Simulation summary

| compound | space group | system | method | remark | density of states within about 0.4 eV of the Fermi level [states/eV per atom] |
|---|---|---|---|---|---|
| Ba3MgO | No. 221 | - | DFT-LDA | - | 0.885 |
| Co2Ni2Si3Ge5 | No. 8 | neutral Va_{Ge} center (next to 2 Co, 2 Ge, 2 Ni and 5 Si), periodic cell with 36 atoms | r2SCAN+rVV10 | - | 0.309 |
| LaNiGa3 | I4mm | - | HSE06 hybrid DFT | - | 0.373 |
| Zr2CoGe2 | C2/m | Hf substituting for Zr (15-fold site), 8.33% Hf | HSE06 hybrid DFT | doubtful: this method may have relaxed the cell to another structure than the given one | 0.409 |